r2SCAN+rVV10//rev-vdW-DF2 run on Co(CO)3(NO) adsorbed on Al/Co-terminated CoAl(110) precovered with 17.6 Co per nm², 0.91 nm² cell (remark: the same calculation in rev-vdW-DF2 missed its lab check on clean surfaces; the energy of spin polarization is rev-vdW-DF2's; it may split as it lands; the slab's lower magnetic state isn't used) finished: adsorption energy (negative values indicate binding) = -5.42 eV
r2SCAN+rVV10 run on α-cristobalite SiO₂(101) at a hydroxyl coverage of 4.9 nm⁻² (one OH per silanol Si), reaction O-H* + GeCl4 + pyridine → O-GeCl3* + pyridine·HCl (first ligand exchange), simulation box cross-sectional area: 1.63 nm2 finished: ZPE(TS) − ZPE(adsorbed reactants) = -0.03 eV, ΔZPE (separated reactants → transition state) = 0.02 eV, zero-point correction to the co-adsorption energy of both molecules before reaction = 0.05 eV, ZPE contribution to ΔE_rxn (separated products relative to separated reactants) = -0.06 eV
a mean-field microkinetic model on r2SCAN+rVV10//rev-vdW-DF2 (worse than guessing on published processes) run on thermal ALD of MoSi2 on Mo/Si-terminated tetragonal MoSi2(110) from MoI4, then Si2Cl6, then H2, doses: 10 Pa for 2 s then 100 Pa for 10 s then 100 Pa for 10 s, with 5 s purges (remark: this model missed its lab check; growth from the precursor alone may be false; some by-products' volatility is assumed) finished: T_min of the ALD window (scan range 50–400 °C) = 275 °C, maximum deposition temperature within the ALD window, scanned from 50 to 400 °C = 400 °C
rev-vdW-DF2 run on SiH3 adsorbed on Si-terminated tetragonal WSi2(112) precovered with 14.5 F per nm², 1.24 nm² cell (remark: the surface itself rearranges; the layer rearranges into a higher form than its reference, and a lower one may exist; the layer has a lower arrangement that the search missed; may include a further rebuilding of the surface) finished: net atoms-in-molecules (AIM) charge of the adsorbate = 0.35 e, work function shift upon adsorption = -0.25 eV, upper end of the adsorbate's harmonic vibrational spectrum = 2218 1/cm
HSE06 (relaxed in HSE06) + transition-state theory with r2SCAN prefactors run on interstitial H in amorphous In-Sn-Zn oxide (In:Sn:Zn = 4:1:1), 150-atom sample no. 4 (remark: a learned potential made the glass; the activation energy is too high, to judge by measurements on In-Ga-Zn oxides) finished: activation energy for defect diffusion (charge +1, 100–400 °C) = 1.19 eV, log10 of the frequency factor D_0 for diffusion in cm²/s, charge +1, 100–400 °C = -1.2
r²SCAN run on AlNi₃ (Pm3̄m, cubic), bound Br–vacancy pair, with the vacancy on the Ni site,, Br with 8 Ni and 4 Al neighbors (remark: not checked against measurements; run without spin, though r2SCAN would give the crystal moments; the small cell strains the interstitial, raising its energy) finished: binding energy of interstitial bromine to the vacancy excluding ZPE (positive for attraction) = 4.62 eV, vacancy trapping energy of interstitial bromine with zero-point correction (positive when trapping is favorable) = 4.65 eV
PBEsol on HSE06 geometries run on monoclinic HfO₂, defect pair of substitutional F on the O site and substitutional Sc on the Hf site (F_O–Sc_Hf), charge -1, spin 1/2, on the O site with 3 Hf at a mean 2.08 Å, about C1 symmetry, nucleus: Hf with 6 O at 2.07 to 2.28 Å and 1 F at 2.19 Å, with the most spin finished: spin-up minus spin-down electron count in the atom's Voronoi cell = 0.218 electrons
r2SCAN ΔSCF on r2SCAN+rVV10 geometries run on hydroxylated hexagonal La₂O₃(0001) surface at a coverage of 10.0 OH nm⁻², Cl atom (bonded to Hf, and to La of the surface) of intact adsorbed HfCl4, areal coverage of 0.83 per square nanometer (remark: its lab check passed, but had no case like this; one of several forms of this termination; the surface is metastable, as it has a lower form; a bond of the surface opens; a little less sure, as it converged slowly) finished: Cl 2p3/2 binding energy (referenced to the vacuum level of the adsorbate-free surface, calibrated to one measured line) = 202.40 eV
RPBE ΔSCF on r2SCAN+rVV10 geometries run on clean W(110) surface, Cl atom (in Cl4W; bonded to W, and to 2 W of the surface) of reacted WCl6 (split into Cl4W (on W) and 2 × Cl (on W)), areal coverage of 0.88 per square nanometer (remark: its lab check passed, but had no case like this; other products may be lower) finished: E_B(Cl 2p3/2) (E_F = 0, calibrated to one experimental line) = 199.46 eV
GGA-PBEsol run on Ta at the grain boundary of a Σ5 (001) twist bicrystal of fcc Ir, 1.35 solute atoms/nm² (remark: the same calculation in r2SCAN missed its lab check) finished: impurity segregation energy at its preferred segregation site, relative to its preferred site in bulk iridium (negative if bound) = -0.25 eV
r²SCAN run on an O vacancy with added NH near the interface of orthorhombic HfO2(100) on amorphous SiO2, 0.7 Å into the orthorhombic HfO2 from interface 1 (remark: one site in one model; a lower state of another sort isn't counted; not checked against measurements) finished: binding energy (positive if bound) relative to a free NH radical (Fermi level at mid-gap of orthorhombic HfO2) = 3.97 eV
r²SCAN run on amorphous In-Ga-Zn oxide (In:Ga:Zn = 5:1:6), O atom (bonded to 1 In, 1 Ga and 2 Zn; 2.79 Å from the defect) at an O vacancy with one H 2.6 Å away (charge -1; as H on metal; the missing O was bonded to 2 In and 2 Zn; the metals nearest to the vacant site are In at 1.6 Å, In at 1.9 Å, Zn at 2.6 Å, Zn at 2.7 Å and Zn at 2.9 Å) (remark: not checked against measurements; a learned potential made the glass; it may ionize in a larger cell; metals trap two of the electrons, and in HSE06 such forms are almost never as stable as charge +1; without the cell's charged background, about 0.2 eV higher per unit of positive charge; with the core hole its sign may differ) finished: initial-state O 1s core-level shift (CLS) from the mean O binding energy in the defect-free film = -0.19 eV, initial-state chemical shift of the O 1s XPS binding energy from the same atom's defect-free value = -0.03 eV